a free-standing (10-10) film of 6 cation layers cut from wurtzite (P63mc) ZnO (2×1 cell, with 1 × (O replaced by 2 Cl) on each face per 34 Å² cell) was studied in r2SCAN+rVV10 (remark: not checked against measurements), where its surface excess stress parallel to the cell edge of length 6.46 Å (positive values indicate tension) equals -0.20 N/m, its surface stress perpendicular to the 6.46 Å cell edge (tensile positive) equals -1.37 N/m and its unsigned shear surface stress along the cell's 6.46 Å side equals 0.11 N/m.
the wet-etch step in which aqueous F⁻ breaks the Ge-Si bond of the SiGe cluster model Ge(SiH₃)₂F-SiH₃ (adduct-free direct pathway, 1 M etchant, 3 added explicit waters) was studied in B3LYP-D4/C-PCM (remark: this method missed its lab check; ωB97M-V's barriers for Ge and SiGe are far above those from measured etch rates), where its Gibbs free energy rise ΔG (25 °C, between the two barrier-defining points of ωB97M-V) equals 161.9 kJ mol⁻¹.
The reaction O-H* + MoCl5 → O-MoCl4* + HCl at a full inhibitor layer of (dimethylamino)trimethylsilane (bound by SiMe3(NMe2) + H* → SiC3H9* + C2H7N; 3.0 per nm²), less one molecule per cell, on hydroxylated monoclinic ZrO2(-111), with 4.5 bridging OH per nm² (1.33 nm² cell, gas at 10 Pa) was studied in transition-state theory on r2SCAN+rVV10 (remark: not checked against measurements; from a constrained structure, not a true saddle; with estimated vibrations), where its Arrhenius activation energy of the surface reaction starting from the adsorbed state at 400 °C equals 0.44 eV, its log10(ν / s⁻¹) of the reaction out of the adsorbed state at 400 °C equals 13.6, its base-10 logarithm of the unimolecular rate constant from the adsorbed state in s⁻¹ at 400 °C equals 10.3, its lg(k_rev/s⁻¹), T = 400 °C equals 9.9 and its log10 of the reaction probability per impingement at T = 400 °C equals 0.0.
Within r²SCAN, a Sb_{Al} center in corundum (Al₂O₃) (lowest-energy structure taken separately for each charge) (remark: not checked against measurements) is found to have a trap level Et − Ev (2+/0) of 3.40 eV, a rate of change with pressure of ET − EV for the (+2/0) level of 15 meV/GPa and a d(EC − ET)/dp, +2/0 level of 35 meV/GPa.
a free pair of neutral phosphorus and vanadium atoms (lowest electronic state found, relative to the separated-atom limit) was studied in scalar-relativistic MP2 (remark: not checked against measurements), where its interaction energy at a separation of 0.45 Å equals 1000.2 eV, its interaction energy at a separation of 0.5 Å equals 746.6 eV, its interaction energy at a separation of 0.6 Å equals 445.3 eV, its interaction energy at a separation of 0.7 Å equals 283.4 eV, its interaction energy at a separation of 0.8 Å equals 176.2 eV and its interaction energy at a separation of 0.9 Å equals 107.0 eV.
Within r²SCAN, N on O's site in amorphous In-Ga-Zn oxide (In:Ga:Zn = 2:1:3) (at an O site originally bonded to Zn at 1.89 Å, In at 2.05 Å, In at 2.12 Å) (remark: a learned potential made the glass; not checked against measurements, and a related check on crystals missed; one site in one model) is found to have a trap level Et − Ev (+/-) of 0.87 eV.
the reaction Al(hfac)Cl2* → Al(hfac)Cl* + Cl* on Al-terminated θ-CuAl2(001) (hfac: hexafluoroacetylacetonate) was studied in optB88-vdW//rev-vdW-DF2 (remark: this method puts whole depositions too far uphill), where its surface reaction energy ΔE, each adsorbate in its own cell equals -0.17 eV.
the gas-phase ion-pair formation e⁻ + NHMe → NMe⁺ (rearranged) + H⁻ + e⁻ (parent molecule: methylaminyl radical) was studied in r2SCAN-D4//ωB97X-D3(BJ) (remark: not checked against measurements), where its thermochemical threshold at 0 K equals 10.46 eV.